According to optB88-vdW//rev-vdW-DF2, the reaction Ta(N(CH3)2)3(NH)* → Ta(N(CH3)2)3N* + H* on N-terminated ε-TaN(10-11) (remark: the same calculation in rev-vdW-DF2 missed its lab check) has an activation barrier relative to the adsorbed reactant of 1.30 eV.